DFT results

According to PBE, trigonal ordered In0.5Ga0.5Sb (space group P3m1, #156) has a formation enthalpy of -0.11 eV/atom. At the LDA level, a sheet of HfSSe (+2% biaxial strain in its plane) shows a computed smallest valence-to-conduction band gap at the same k-point of 0.976 eV.